DFT results

With r²SCAN, we obtain for PbSeO4 in P21/c a r2SCAN-BTE phonon thermal conductivity at 300 K, maximised over all directions of 1.03 W/(m·K).
With Boltzmann transport with scattering in proportion to the density of states (r2SCAN's bands fitted to HSE06's, with spin-orbit coupling), we obtain for Bi₂Sb₂Te₃Se₃ in R3m (temperature: 600, bands: hse06, doping: 19) an n-type Seebeck coefficient S (10¹⁹ cm⁻³, 600 K, DOS-proportional scattering) of -127 uV/K and a thermopower at 600 K for 10¹⁹ cm⁻³ hole doping with a scattering rate proportional to the density of states of 97 uV/K.
Calculations on ordered GeSe₀.₅S₀.₅ in Pmc2₁ with BSE on r2SCAN yield a X-ray linear dichroism (XLD) at the sulfur K edge of 0.15 Mb and an E_CBM − E_peak for the first S K-edge XANES peak (BSE) of -0.4 eV.
With r²SCAN, we obtain for wurtzite GaN in P63mc a phononic thermal conductivity κph parallel to the crystallographic a axis at 300 K from the BTE at the r2SCAN level of 229.82 W/(m·K), a phonon thermal conductivity along b at 300 K from r²SCAN Boltzmann transport calculations of 229.82 W/(m·K), a κL along c at 300 K (r2SCAN-BTE) of 232.45 W/(m·K), a κ-weighted median phonon MFP (r2SCAN, BTE, 300 K) of 356.2 nm, an average lattice thermal conductivity κL at 300 K without isotope scattering (Boltzmann transport equation, r2SCAN) of 314.80 W/(m·K) and a four-phonon scattering rate of heat-carrying phonons normalized to their total rate at 300 K (Boltzmann equation, r2SCAN functional) of 6.0 %. Experimentally, it has a thermal conductivity of 2 W/(cm K) (single crystal, 1e+18 carriers per cm³, in the basal plane, 298 K, n-type, laser flash) and a thermal conductivity of 225 W/(m K) (wurtzite, along c, low defect density, natural isotopes).